Co (cobalt) (space group No. 194), freestanding 0.43-nm-diameter nanowire oriented along the [10-10] direction, longitudinal transport at 300 K, 6 atoms per period / DFT (PBEsol) (remark: not checked against measurements; a lower magnetic state may have been missed) / ballistic conductance at -0.2 eV relative to the Fermi level: 1.65 G₀ / ballistic conductance at -0.1 eV relative to the Fermi level: 2.09 G₀ / ballistic conductance at +0.1 eV relative to the Fermi level: 3.89 G₀ / ballistic conductance at +0.2 eV relative to the Fermi level: 3.58 G₀
Mo (molybdenum) (space group No. 229), freestanding 0.62-nm-diameter nanowire oriented along the [100] direction, longitudinal transport at 300 K, 6 atoms per period / DFT (r2SCAN) (remark: not checked against measurements; very sensitive to the Fermi level) / ballistic conductance at -0.2 eV relative to the Fermi level: 6.75 G₀ / ballistic conductance at -0.1 eV relative to the Fermi level: 6.52 G₀ / ballistic conductance at +0.1 eV relative to the Fermi level: 2.14 G₀ / ballistic conductance at +0.2 eV relative to the Fermi level: 2.82 G₀
Ag (elemental silver) (space group No. 225), freestanding 1.32-nm-diameter nanowire oriented along the [110] direction, longitudinal transport at 300 K, 23 atoms per period / PBEsol on rescaled r2SCAN geometries (remark: not checked against measurements) / ballistic conductance at -0.2 eV relative to the Fermi level: 16.8 G₀ / ballistic conductance at -0.1 eV relative to the Fermi level: 16.1 G₀ / ballistic conductance at +0.1 eV relative to the Fermi level: 16.1 G₀ / ballistic conductance at +0.2 eV relative to the Fermi level: 15.9 G₀
Nb (niobium metal) (space group No. 229), freestanding 0.99-nm-diameter nanowire oriented along the [111] direction, longitudinal transport at 300 K, 12 atoms per period / RPBE on rescaled r2SCAN geometries (remark: not checked against measurements; the relaxation wasn't fully converged; functionals differ widely on its moments) / ballistic conductance at -0.2 eV relative to the Fermi level: 8.48 G₀ / ballistic conductance at -0.1 eV relative to the Fermi level: 12.0 G₀ / ballistic conductance at +0.1 eV relative to the Fermi level: 9.83 G₀ / ballistic conductance at +0.2 eV relative to the Fermi level: 10.9 G₀